(101)-oriented alpha-cristobalite SiO2 with 4.9 Q3 Si-OH surface sites per nm², band of the bend of CH bonded to two C (the 4th highest in wavenumber of 8 such; 2 modes per cell) at the reacting site after the step O-H* + SiPh(OMe)3 → O-SiPh(OMe)2* + MeOH, in-plane cell area of 1.6 nm²
functional: DFT (PBEsol)
remark: not checked against measurements; another conformer than in r2SCAN+rVV10; the product may have lower forms
infrared intensity (per cell, field normal to the surface): 0.0 km/mol